Calculations on an In atom (bonded to 5 O at 2.03 to 2.20 Å) in reduced-density amorphous InGaZnO4 (ρ = 4.75 g cm⁻³) (sample 7, generated by quenching, no defect introduced) with r2SCAN meta-GGA (remark: such values missed their lab check, which had only other elements; a learned potential made the glass) yield a ¹¹⁵In NQCC (C_Q) of 163 MHz and an EFG asymmetry parameter η of 0.57.